Simulation summary

Crystal  Space group  Method  Energy spacing of the two uppermost valence bands [eV]
TlCdTeCl  P3m1  r2SCAN+rVV10  0.00
K2LiSbBr6  R-3  r2SCAN+rVV10  0.81
K3LaY2Se6  C2/m  r2SCAN+rVV10  0.00
C20H14N4O4  P-1  r2SCAN+rVV10  0.95
K3Er2ScSe6  C2/m  r2SCAN+rVV10  0.00
CsHoMgCl6  P312  r2SCAN+rVV10  0.00
Ga7AlAs8  F-43m  r²SCAN  0.00
C5H8LiNO4  P212121  r2SCAN+rVV10  0.00
RbNaPtH6  P312  r²SCAN  0.00
C7H8N2  I-4  r2SCAN+rVV10  0.00
Ba3Bi2O6  I4/mmm  r²SCAN  1.40
CeCdI6  P-31m  r2SCAN+rVV10  0.25
zircon-type calcium chromate  -  r²SCAN  0.06
LiBa2TcH6  P-3m1  r²SCAN  0.00
BaSrDyNbO6  P-1  r²SCAN  0.00
Mg3AsP  P21/m  r2SCAN+rVV10  0.21
PSe  C2/m  r2SCAN+rVV10  0.83
Rb2LiTlTe2  Ibam  r2SCAN+rVV10  0.00
AlSiTe3  P-31m  r2SCAN+rVV10  0.00
Rb3SmTm2Te6  C2/m  r2SCAN+rVV10  0.00
C14H16N2  P21/c  r2SCAN+rVV10  0.00
NH4Zn(HPO4)(H2PO4)  P21/c  r2SCAN+rVV10  0.00
C3H8MgN2O6  P212121  r2SCAN+rVV10  0.00
Cs2CeCl8  C2/m  r2SCAN+rVV10  0.00
Sr2Si5N8  Pmn21  r²SCAN  0.00
Na2MgO2  P21/c  r²SCAN  0.00
Na2ZnS2  Ibam  r²SCAN  0.00
RbNaV2O6  C2/c  r²SCAN  0.00
Ga2TeSeS  Cc  r2SCAN+rVV10  0.02
Cs2KTlO3  C2/m  r2SCAN+rVV10  0.00
La2AuInSe5  Cmc21  r2SCAN+rVV10  0.01
Rb3Hg2Cl7  I4/mmm  r2SCAN+rVV10  0.00